TlGaTe2 [Ama2] by mBJ => electron band mass 0.58 m₀
ordered HgS0.25Se0.75 [C2/m] by MACE-MPA-0 (machine-learned potential) (remark: without LO-TO splitting) => top zone-centre optical mode 158 cm⁻¹
C6H10ClNO2 [P-1] by HSE06+D3 => theoretical minimum vertical band gap 6.857 eV
BaCrS2 [P4/nmm], parallel magnetic moments by PBEsol => DOS near EF (about ±0.4 eV) 0.258 states/eV per atom, spin polarization P close to the Fermi level 40.77 %, largest atomic spin magnetic moment 3.365 Bohr magnetons
Rb2CdGeSe4 [I-4], under +4.5% shear between [100] and [001] by PBEsol => hole effective mass (harmonic mean over directions) 0.641 m₀, ΔE vs. the undeformed cell 1.756 meV/atom, τ 0.398 GPa
TiMnRh2 [Pmmm] by PBEsol => cell parameter a 3.462 Å, lattice constant b 3.984 Å, unit-cell edge length c 4.002 Å, density ρ 9.285 g/cm3, average nearest-neighbor distance ⟨dNN⟩ 2.639 Å
Cd3Zn3S2Te4 [P3m1] by Stillinger-Weber (force field) => bulk modulus B0 55 GPa
Cs2CdSnTeSe3 [Cm] by r2SCAN => theoretical electronic band gap 1.97 eV
BaAu2SiS3Se [C2], C2 order with 40% unlike pairs by PBE0 => theoretical electronic band gap 2.40 eV
Nb2VC [P6_3/mmc] by PBEsol => average volume per atom 13.9 Å³/atom
Nb5Cu2 [I4/mmm] by PBEsol => DOS near EF (about ±0.2 eV) 0.933 states/eV per atom
Rb2AgCrI6 [P-3m1] by PBEsol (remark: doubtful) => hole effective mass (harmonic mean over directions) 1.899 m₀